Re2O13S2 (Pba2, orthorhombic)
functional: r2SCAN+rVV10
specific heat cv at 298 K: 0.427 kJ/(kg K)

monoclinic disilver carbonate
functional: HSE06 + SOC
S_undoped(900 K): -251 uV/K